{"compound": "Ag2GeS2Te(1 0 0) surface", "space_group": "Imm2", "system": "film thickness 6.2 Å", "method": "SG4", "computed minimum vertical band gap [eV]": 1.048}